DFT (PBE) run on K2NaCuGe4 (space group Pmmn) finished: calculated density = 3.30 g/cc, formation energy with respect to competing phases = 19 meV/atom, cohesion energy = 2.82 eV per atom
r2SCAN+rVV10 run on CoPaGeH2 (space group P-6m2) finished: calculated density = 10.37 g/cc, cohesion energy = 4.51 eV per atom, density of states at the Fermi level = 0.156 per eV per atom
r2SCAN meta-GGA run on CuCrO5P (space group C2/c) finished: calculated density = 4.36 g/cc, cohesion energy = 5.14 eV per atom
r2SCAN meta-GGA run on CsAgH2 (space group I4/mcm) finished: calculated density = 4.34 g/cc, formation energy with respect to competing phases = 18 meV/atom, cohesion energy = 2.18 eV per atom
r2SCAN+rVV10 run on Be4Na2CP2 (space group I4/mmm) finished: calculated density = 2.35 g/cc, formation energy with respect to competing phases = 217 meV/atom, cohesion energy = 3.89 eV per atom
r2SCAN+U run on NiPtF6 (space group R-3) finished: calculated density = 6.38 g/cc, formation energy with respect to competing phases = -80 meV/atom; vs experiment: density 6.35 g/cm³ (LiSbF6 type, powder)
r2SCAN meta-GGA run on Os6Ni4Ti5Hf5 (space group Pmm2) finished: calculated density = 13.46 g/cc, formation energy with respect to competing phases = 36 meV/atom, cohesion energy = 6.77 eV per atom, density of states at the Fermi level = 0.32 per eV per atom
r2SCAN+rVV10 run on AuBi2O4Br (space group I4/mcm) finished: calculated density = 9.18 g/cc, cohesion energy = 3.67 eV per atom
HSE06 hybrid DFT run on Dy2B4O9 (space group P-1) finished: calculated density = 6.20 g/cc, formation energy with respect to competing phases = 30 meV/atom
r2SCAN meta-GGA run on AgKF4 (space group I4/mcm) finished: calculated density = 3.76 g/cc, formation energy with respect to competing phases = -75 meV/atom, cohesion energy = 3.13 eV per atom; vs experiment: density 3.81 g/cm³ (KBrF4 type, powder, X-ray density)
r2SCAN meta-GGA run on Ra2FeTiO6 (space group R-3m) finished: calculated density = 7.75 g/cc, formation energy with respect to competing phases = -21 meV/atom, cohesion energy = 5.69 eV per atom
r2SCAN meta-GGA run on Na3AuO2 (space group Ibam) finished: calculated density = 5.70 g/cc, formation energy with respect to competing phases = -45 meV/atom, cohesion energy = 3.26 eV per atom
r2SCAN meta-GGA run on ScLi3S3 (space group P6_3mc) finished: calculated density = 2.34 g/cc, cohesion energy = 4.23 eV per atom
DFT (PBE) run on Gd3ScS6 (space group Pmn21) finished: calculated density = 5.55 g/cc, formation energy with respect to competing phases = 33 meV/atom, cohesion energy = 5.38 eV per atom
r2SCAN+U run on Cs2MgMnF6 (space group P63mc) finished: calculated density = 4.61 g/cc, formation energy with respect to competing phases = 11 meV/atom
r2SCAN+rVV10 run on WNb2TaS8 (space group Cm) finished: calculated density = 5.83 g/cc, cohesion energy = 5.71 eV per atom, density of states at the Fermi level = 0.257 per eV per atom
r2SCAN meta-GGA run on ThSrF6 (space group C2/m) finished: calculated density = 6.64 g/cc, formation energy with respect to competing phases = -20 meV/atom, cohesion energy = 6.03 eV per atom
r2SCAN+U run on PdMnK2F6 (space group Fm-3m) finished: calculated density = 3.90 g/cc, formation energy with respect to competing phases = 51 meV/atom
r2SCAN meta-GGA run on IrRhLiSb (space group P4/nmm), spin-unpolarized finished: calculated density = 12.12 g/cc, cohesion energy = 4.62 eV per atom, density of states at the Fermi level = 0.32 per eV per atom
r2SCAN meta-GGA run on RhP2 (space group Pa-3), no spin finished: calculated density = 5.97 g/cc, cohesion energy = 4.64 eV per atom, density of states at the Fermi level = 0.58 per eV per atom; vs experiment: RhP2 (arsenopyrite, P21/c): density 6.12 g/cm³ (298 K)
r2SCAN+rVV10 run on EuNaCs2Br6 (space group Fm-3m) finished: calculated density = 4.23 g/cc, formation energy with respect to competing phases = -2 meV/atom, cohesion energy = 3.36 eV per atom
rev-vdW-DF2 run on RbSnClF2 (space group Cm) finished: calculated density = 3.67 g/cc, formation energy with respect to competing phases = 39 meV/atom
r2SCAN meta-GGA run on H2SiO2 (space group P4_12_12) finished: calculated density = 2.02 g/cc, formation energy with respect to competing phases = 13 meV/atom, cohesion energy = 4.80 eV per atom
r2SCAN meta-GGA run on FeCuF6 (space group R-3) finished: calculated density = 4.24 g/cc, cohesion energy = 3.82 eV per atom
r2SCAN meta-GGA run on Pb8K2Rb5 (space group R-3m) finished: calculated density = 5.43 g/cc, formation energy with respect to competing phases = 42 meV/atom, cohesion energy = 2.18 eV per atom, density of states at the Fermi level = 0.33 per eV per atom
r2SCAN meta-GGA run on NaHfI5 (space group P-1) finished: calculated density = 4.71 g/cc, formation energy with respect to competing phases = 8 meV/atom, cohesion energy = 3.13 eV per atom
PBE+U run on NaMnAsPO7 (space group P1) finished: calculated density = 3.67 g/cc
r2SCAN meta-GGA run on Ni3Co3Ca2B4 (space group P6/mmm) finished: calculated density = 6.13 g/cc, formation energy with respect to competing phases = 46 meV/atom, cohesion energy = 5.03 eV per atom, density of states at the Fermi level = 0.58 per eV per atom
r2SCAN meta-GGA run on Au3Cs3Sb2 (space group R-3m) finished: calculated density = 6.80 g/cc, cohesion energy = 2.76 eV per atom
r2SCAN meta-GGA run on Si2BON3 (space group Ima2) finished: calculated density = 2.29 g/cc, cohesion energy = 6.31 eV per atom
r2SCAN+rVV10 run on FeVI (space group P-3m1) finished: calculated density = 5.88 g/cc, formation energy with respect to competing phases = 355 meV/atom, cohesion energy = 3.91 eV per atom, density of states at the Fermi level = 0.29 per eV per atom
r2SCAN meta-GGA run on CsMnHP3O10 (space group C2) finished: calculated density = 3.14 g/cc, formation energy with respect to competing phases = -32 meV/atom, cohesion energy = 5.06 eV per atom